Calculated properties

compound	space group	case	theory	remark	surface energy γ [J/m²]
(110) D03 Ta3W surface	-	film thickness 6.9 Å	HSE12	doubtful: it includes the strain energy of another functional's geometry	3.00
(110) tetragonal Y2CuGa surface	P4/mmm	film thickness 4.9 Å	DFT-LDA	doubtful: it includes the strain energy of another functional's geometry	1.22
CdZn4S5	Imm2	(100) surface, 5.8 Å film	r2SCAN+D3(BJ)	-	0.70
(11-20) rhombohedral Co4ZnGa3 surface	R-3m	film thickness 8.0 Å	HISS	doubtful: it includes the strain energy of another functional's geometry	2.25
Y3ZnGa2	P4/mmm	(110) surface, 9.9 Å film	HSE12s	doubtful: it includes the strain energy of another functional's geometry	1.11
Pb3Sn2Se2Te3	C2/m	(100) surface, 19.1 Å film	DFT-LDA	doubtful: it includes the strain energy of another functional's geometry	0.51
Ni3S2	R32	(0001) surface, 4.7 Å film	DFT (r2SCAN)	-	1.44
La2CoMnO6	P21/c	(010) surface, 10.8 Å film	SOGGA	doubtful: it includes the strain energy of another functional's geometry	1.27
(110) cubic Bi2Pd surface	Fm-3m	film thickness 7.2 Å	DFT-LDA	doubtful: it includes the strain energy of another functional's geometry	0.76
(101) tetragonal Zr2Ir surface	I4/mcm	film thickness 4.3 Å	PET-OMat-S (machine-learned potential)	-	1.62
(100) β-PbO2 surface	P42/mnm	film thickness 12.5 Å	N12	-	0.73
(010) orthorhombic Ag2In surface	Pnma	film thickness 8.4 Å	DFT (PBEsol)	-	0.92
(11-20) hexagonal YCuP surface	P-6m2	film thickness 11.7 Å	DFT-LDA	doubtful: it includes the strain energy of another functional's geometry	1.81
MgZr2Rh	P4mm	(110) surface, 6.8 Å film	WC	doubtful: it includes the strain energy of another functional's geometry	1.78
(11-20) trigonal PdNi surface	P3m1	film thickness 6.6 Å	MEAM (force field)	-	1.64
(100) tetragonal HfZrSn2S8 surface	I-4m2	film thickness 4.2 Å	DFT-LDA	doubtful: it includes the strain energy of another functional's geometry	0.50
(100) tetragonal BaCuPS4 surface	I-4	film thickness 13.5 Å	hybrid DFT (HSE06)	-	0.08
Pt6Ni5P	Immm	(001) surface, 5.7 Å film	hybrid DFT (HSE06)	doubtful: it includes the strain energy of another functional's geometry	1.93
(001) monoclinic Mg3ZnIn surface	C2/m	film thickness 9.3 Å	hybrid DFT (HSE06)	doubtful: it includes the strain energy of another functional's geometry	0.57
MgV5Ru6	Immm	(001) surface, 12.6 Å film	HSE12s	doubtful: it includes the strain energy of another functional's geometry	2.97
(101) tetragonal Ti4CoGe3 surface	I4/mcm	film thickness 4.4 Å	SevenNet-0 (machine-learned potential)	-	1.58
(100) orthorhombic Na2PdSe2 surface	Cmc21	film thickness 7.4 Å	MACE-MPA-0 (machine-learned potential)	-	0.72
(311) L12 TiIr3 surface	Pm-3m	film thickness 6.9 Å	vdW-DF3-opt1	doubtful: it includes the strain energy of another functional's geometry	3.39
(100) monoclinic Mg3Rh2Zn4 surface	C2/m	film thickness 8.3 Å	optB88-vdW	doubtful: it includes the strain energy of another functional's geometry	1.65